Computed values

[DFT-r2SCAN] Al8LaY3 [P3m1, trigonal]: average net Bader charge per La atom = 1.01 e, average net Bader charge per Y atom = 1.40 e, average net Bader charge per Al atom = -0.65 e
[DFT-r2SCAN] As4Cu2SiSn [I-4, tetragonal]: real part of the relative permittivity at 633 nm = 2.5, absorptive part ε2 of the complex permittivity for 633 nm light = 6.8
[DFT-r2SCAN] Al9Ni3Y [R32, rhombohedral]: colour parameter L* = 77, CIELAB a* (+ red, − green) = -1, yellowness (b*) = -4, CIELAB chroma = 4
[DFT-r2SCAN] Cu5NiZn6 [Cmmm, orthorhombic]: spectral width of the hyperbolic regime = 0.00 eV, mean ε2 over 800–2500 nm (interband only, no Drude term) = 12
[DFT-r2SCAN] Co2Sb3 [R-3c, rhombohedral]: Co 3d PDOS at EF (states/eV/Co atom) = 0.77, Sb 5s PDOS at EF (states/eV/Sb atom) = 0.041, Sb 5p PDOS at EF (states/eV/Sb atom) = 0.31
[DFT-r2SCAN] CrMoN4Rb2 [R3, rhombohedral]: mean Cr spin moment together with the spin it induces in its surroundings = 1.67 Bohr magnetons
[r²SCAN+rVV10] AuHK2 [Cmcm, orthorhombic]: energy above the convex hull = 41 meV/atom, cohesive energy = 2.25 eV atom⁻¹, mass density = 4.09 g/cm3, formation energy per atom including spin-orbit coupling = -0.229 eV atom⁻¹
[DFT-r2SCAN] Pd4BiSe [Imma]: volume per atom = 17.9 Å3/atom